DFT results

When InBr3 (C2/m) is calculated with r²SCAN0, the calculated least direct gap is 5.08 eV.

When aluminate sodalite Ca₄Al₆WO₁₆ (I4̄3m) is calculated with r²SCAN+D4, the calculated least direct gap is 4.54 eV.